Simulation summary

BaPdSi3 (space group I4mm) / mBEEF / density of states within about 0.2 eV of the Fermi level: 0.379 states/eV per atom
AlB2-type B2Mg (space group #191), +1.5% shear strain between [1-100] and [11-20] / GGA-PBEsol / density of states within about 0.2 eV of the Fermi level: 0.233 states/eV per atom / mean Fermi velocity: 8.415 10⁵ m/s / energy relative to the unstrained cell: 1.194 meV/atom / shear stress: 2.735 GPa
cubic Ba3GaO (space group #221), on the lattice of Ca3GaO / GGA-PBEsol / density of states within about 0.2 eV of the Fermi level: 0.753 states/eV per atom / Drude plasma energy (mean over directions): 5.092 eV / resistivity times mean free path, ρλ (mean over directions): 10.78 10⁻¹⁶ Ω m²
rhombohedral MoS6V2 (space group #148), +2.4% uniaxial strain along [11-20] / optB88-vdW / density of states within about 0.2 eV of the Fermi level: 0.691 states/eV per atom
rhombohedral Se3Ti2 (space group #167), -0.5% biaxial strain in the (0001) plane / BLYP / density of states within about 0.2 eV of the Fermi level: 0.786 states/eV per atom
orthorhombic CGe3Si2Sn2 (space group #38), at 8 GPa / SCAN / density of states within about 0.2 eV of the Fermi level: 0.116 states/eV per atom
tetragonal Hf3Ni (space group #123) / HSE / density of states within about 0.2 eV of the Fermi level: 0.885 states/eV per atom / mean Fermi velocity: 3.090 10⁵ m/s / shear modulus (Hill average): 49.64 GPa / Young's modulus (Hill average): 130.9 GPa / elastic constant C11: 218.4 GPa / elastic constant C12: 59.81 GPa
tetragonal AlAu3 (space group #123) / LDA (VWN) / density of states within about 0.2 eV of the Fermi level: 0.339 states/eV per atom
tetragonal LaPt2TiZn (space group #119) / OFR2 / density of states within about 0.2 eV of the Fermi level: 1.051 states/eV per atom
TiPdCuIn (space group F-43m) / GGA-PBEsol / density of states within about 0.2 eV of the Fermi level: 0.505 states/eV per atom / mean Fermi velocity: 3.331 10⁵ m/s / shear modulus (Hill average): 36.31 GPa / Young's modulus (Hill average): 100.8 GPa / elastic constant C11: 162.6 GPa / elastic constant C12: 143.9 GPa
tetragonal InLa2Sn (space group #123) / rev-vdW-DF2 / density of states within about 0.2 eV of the Fermi level: 0.858 states/eV per atom / mean Fermi velocity: 3.000 10⁵ m/s
SnNiSb (space group F-43m) / LDA / density of states within about 0.2 eV of the Fermi level: 0.607 states/eV per atom / mean Fermi velocity: 6.760 10⁵ m/s / elastic constant C11: 158.5 GPa / elastic constant C12: 66.87 GPa / elastic constant C44: -7.53 GPa
TiGaB (space group P-6m2), -0.5% biaxial strain in the (0001) plane / OFR2 / density of states within about 0.2 eV of the Fermi level: 0.156 states/eV per atom / mean Fermi velocity: 3.031 10⁵ m/s / energy relative to the unstrained cell: 1.123 meV/atom / mean in-plane stress, positive in tension: -2.289 GPa
trigonal AlAsGa2N2 (space group #156) / GGA-PBEsol / density of states within about 0.2 eV of the Fermi level: 0.179 states/eV per atom / shear modulus (Hill average): 41.92 GPa / Young's modulus (Hill average): 112.2 GPa / elastic constant C11: 181.2 GPa / elastic constant C12: 50.02 GPa / elastic constant C13: 93.86 GPa
tetragonal GeHf2Sb2Si (space group #115), on the lattice of GeNb2SiSb2 / r²SCAN / density of states within about 0.2 eV of the Fermi level: 0.288 states/eV per atom / Drude plasma energy (mean over directions): 4.739 eV / Drude plasma energy (in the basal plane): 5.452 eV / Drude plasma energy (along c): 2.816 eV / resistivity times mean free path, ρλ (mean over directions): 17.12 10⁻¹⁶ Ω m² / resistivity times mean free path, ρλ (in the basal plane): 12.95 10⁻¹⁶ Ω m²
Y2ScZn3 (space group P4/mmm) / r²SCAN / density of states within about 0.2 eV of the Fermi level: 0.869 states/eV per atom / Drude plasma energy (mean over directions): 4.074 eV / Drude plasma energy (in the basal plane): 4.329 eV / Drude plasma energy (along c): 3.511 eV / resistivity times mean free path, ρλ (mean over directions): 12.38 10⁻¹⁶ Ω m² / resistivity times mean free path, ρλ (in the basal plane): 11.23 10⁻¹⁶ Ω m²
tetragonal HfPt2Si2 (space group #139) / r²SCAN / density of states within about 0.2 eV of the Fermi level: 0.547 states/eV per atom
orthorhombic GeV5 (space group #65) / AM05 / density of states within about 0.2 eV of the Fermi level: 0.910 states/eV per atom
orthorhombic PtTa (space group #51) / LDA / density of states within about 0.2 eV of the Fermi level: 0.765 states/eV per atom / mean Fermi velocity: 4.200 10⁵ m/s
hexagonal Ag3SrZn2 (space group #191), on the lattice of SrMg2Ag3 / HSEsol / density of states within about 0.2 eV of the Fermi level: 0.285 states/eV per atom
tetragonal Hf2PdSb3 (space group #115) / HISS / density of states within about 0.2 eV of the Fermi level: 0.303 states/eV per atom
hexagonal AlAuZr (space group #194), -3% uniaxial strain along [11-20] / BEEF-vdW / density of states within about 0.2 eV of the Fermi level: 0.888 states/eV per atom / energy relative to the unstrained cell: 6.827 meV/atom / uniaxial stress, positive in tension: -3.573 GPa
Mg4Cu3Ga (space group P4/mmm) / MS-B86bl / density of states within about 0.2 eV of the Fermi level: 0.293 states/eV per atom
PtSbTe (space group Pmn21) / r2SCAN+SOC / density of states within about 0.2 eV of the Fermi level: 0.522 states/eV per atom
hexagonal AsGeLa2Pd2 (space group #187) / rev-vdW-DF2 / density of states within about 0.2 eV of the Fermi level: 0.587 states/eV per atom
rhombohedral Ag2AlSr (space group #166) / r²SCAN / density of states within about 0.2 eV of the Fermi level: 0.462 states/eV per atom / mean Fermi velocity: 7.478 10⁵ m/s / Drude plasma energy (mean over directions): 6.039 eV / Drude plasma energy (in the basal plane): 7.075 eV / resistivity times mean free path, ρλ (mean over directions): 12.52 10⁻¹⁶ Ω m² / resistivity times mean free path, ρλ (in the basal plane): 9.491 10⁻¹⁶ Ω m²
tetragonal Mo5Nb2Ta (space group #139), -0.5% biaxial strain in the (001) plane / rev-vdW-DF2 / density of states within about 0.2 eV of the Fermi level: 0.539 states/eV per atom / energy relative to the unstrained cell: 1.124 meV/atom / mean in-plane stress, positive in tension: -2.253 GPa
cubic AlIrMo6 (space group #200) / vdW-DF-cx (remark: doubtful) / density of states within about 0.2 eV of the Fermi level: 1.051 states/eV per atom
tetragonal Rh3TaTi2 (space group #123) / GGA-PBEsol / density of states within about 0.2 eV of the Fermi level: 0.985 states/eV per atom / Drude plasma energy (mean over directions): 5.299 eV / Drude plasma energy (in the basal plane): 5.223 eV / Drude plasma energy (along c): 5.446 eV / resistivity times mean free path, ρλ (mean over directions): 7.806 10⁻¹⁶ Ω m² / resistivity times mean free path, ρλ (in the basal plane): 7.922 10⁻¹⁶ Ω m²
tetragonal ordered PdIn0.5Ga0.5 (space group #123) / TPSS / density of states within about 0.2 eV of the Fermi level: 0.384 states/eV per atom / mean Fermi velocity: 7.630 10⁵ m/s
hexagonal GaInLu (space group #187) / BEEF-vdW / density of states within about 0.2 eV of the Fermi level: 0.446 states/eV per atom / mean Fermi velocity: 5.969 10⁵ m/s
tetragonal GeSiW (space group #107) / WC / density of states within about 0.2 eV of the Fermi level: 0.163 states/eV per atom / mean Fermi velocity: 4.900 10⁵ m/s